Computed values

Q: What does r2SCAN+rVV10 with HSE06 band edges give for substitutional nitrogen on the selenium site (N_Se) in orthorhombic antimony selenide (on the 4c site with 3 Sb neighbours at a mean 2.87 Å, in the growth that favours it most, with chemical potentials relative to the elements of -1.03 eV for N and -0.48 eV for Se) (remark: the defect may not keep this charge in a larger cell; not checked against measurements)?
A: The E_f(q = +5, E_F = E_VBM) is 2.36 eV.

Q: What does ωB97M-V//ωB97X-D3(BJ) give for the gas-phase reaction CoCp(CO) + Si(OOH)(OSiH3)3 → CoH(OOSi(OSiH3)3)Cp(CO) (second reactant: a molecular model of a hydroperoxide; surface modeled: silica) (remark: not checked against measurements)?
A: The Δ_rH(298 K) is -14.8 kJ/mol, the Gibbs free energy of reaction at 100 °C and 1 bar is 73.5 kJ/mol, the Gibbs free energy of reaction at 200 °C and 1 bar is 97.6 kJ/mol, the Gibbs free energy of reaction at 300 °C and 1 bar is 121.7 kJ/mol and the Gibbs free energy of reaction at 400 °C and 1 bar is 145.6 kJ/mol.

Q: What does r2SCAN+rVV10 give for layered hexagonal Al₀.₇₅Sc₀.₂₅N kept flat, O substituting on 6.25% of the anion sites, with vacancies on 2.08% of the cation sites compensating (clamped to the wurtzite phase's (0001) plane at +3% biaxial strain, one quasi-random Al35Sc12N45O3 cell) (remark: not checked against measurements)?
A: The unit-cell edge length a is 3.318 Å and the cell parameter c is 4.328 Å.

Task: estimate the r2SCAN with semicore states result for an O atom (bonded to 1 In and 2 Ga at 1.84 to 2.10 Å) (the lower in coupling of 2 such) in amorphous 2:3:1 indium-gallium-zinc oxide (defect-free, quenched sample 4) (remark: such values missed their lab check; a learned potential made the glass; the sign means little, as η is near 1).
Answer: ¹⁷O QCC (C_Q) -5.05 MHz

Q: What does r2SCAN with HSE06 band edges give for molybdenum at an interstitial site (Moᵢ) in ordered Mg₀.₅Zn₀.₅O [Pmc2₁, #26] (an ordered alloy, in the growth that favours it most, with chemical potentials relative to the elements of -0.15 eV for Mo) (remark: a lower state may be missing; the host itself is unstable; the chemical potentials are unsure; the defect may not keep this charge in a larger cell; an unsure finite-size correction; not checked against measurements)?
A: The E_f(q = +6, E_F = E_VBM) is -3.76 eV.

Q: What does r²SCAN give for vacancy-mediated migration of sodium in tantalum nitride (TaN) [P6̄2m, #189] (on Ta's site, paired with a vacancy of Ta) (remark: this method missed its lab check; may not be converged with the cell's size)?
A: The diffusion activation energy at constant vacancy concentration is 4.55 eV.

Task: estimate the BEEF-vdW on rescaled rev-vdW-DF2 geometries result for Pd in place of one Ti atom 0.8 Å below the Si/Ti-terminated TiSi(210) surface (axes b < c < a) (remark: the same calculation in rev-vdW-DF2 missed its lab check on pure metals).
Answer: Pd_Ti defect formation energy with chemical potentials from solid Pd and solid Ti 0.83 eV and segregation energy relative to the equivalent site 5.1 Å below the surface (negative if this site is favored) -0.93 eV

Q: What does transition-state theory on RPBE//r2SCAN+rVV10 give for the reaction GeH3* → GeH2* + H* (decomposition of an adsorbed fragment; the group's H moves to a surface Si atom that is two bonds from its site, and its Ge atom bonds to a surface Si atom that is bonded to its site) at two neighbouring rebonded atoms at a step's foot (Si-GeH3 and Si-H) on stepped Si(001)-(2×1) (rebonded SB steps, otherwise clean) (4.73 nm² cell) (remark: r2SCAN+rVV10 missed its lab check on barriers; a bare dimer is flat rather than buckled in some state; a spin crossing wasn't calculated; its electronic state is in doubt; the steps were kept buckled, though a level form with spins is lower in some methods)?
A: The log10(k/s⁻¹) at 400 °C is 8.9, the log10(k/s⁻¹) at 600 °C is 9.8, the log10(k/s⁻¹) at 800 °C is 10.4 and the log10(k/s⁻¹) at 1000 °C is 10.8.